Calculated properties

Within r²SCAN, monoclinic YCuW₂O₈ [#13] is found to have a highest polar LO phonon frequency of 889 cm-1.

TeOF2 [P21] was studied in r²SCAN, where its highest polar LO phonon frequency equals 819 cm-1.

monoclinic Sr₂ZrSnO₆ [#14] was studied in r²SCAN, where its highest polar LO phonon frequency equals 728 cm-1.

Cs3PO4 [Pnma] was studied in r²SCAN, where its highest polar LO phonon frequency equals 1034 cm-1.

Within r²SCAN, petzite Ag₃AuTe₂ is found to have a highest polar LO phonon frequency of 180 cm-1.

orthorhombic ZnInAlO₄ [#63] was studied in r²SCAN, where its highest polar LO phonon frequency equals 864 cm-1.

superfluorous phase B (Mg₁₀Si₃O₁₄F₄) was studied in r²SCAN, where its highest polar LO phonon frequency equals 1005 cm-1.

Within r²SCAN, orthorhombic Ga₂TaSbO₈ [#65] is found to have a highest polar LO phonon frequency of 795 cm-1.

hexagonal Eu₄OCl₆ [#186] was studied in r2SCAN+rVV10 and HSE06, where its highest polar LO phonon frequency equals 407 cm-1.

orthorhombic Ca₃Se₂S [#71] was studied in r2SCAN and r2SCAN+rVV10, where its highest polar LO phonon frequency equals 309 cm-1.

Within r2SCAN and HSE06, GdCu2O4 [C2/c] is found to have a highest polar LO phonon frequency of 676 cm-1.

4M-YSeF was studied in r²SCAN, where its highest polar LO phonon frequency equals 470 cm-1.